Computed values

amorphous InGaZnO4 (cooled at 3 K/ps), O atom (bonded to 1 In and 3 Zn at 1.98 to 2.14 Å), defect-free, quenched sample 1 by r2SCAN with semicore states (remark: such values missed their lab check; a learned potential made the glass) -> C_Q(¹⁷O) -1.53 MHz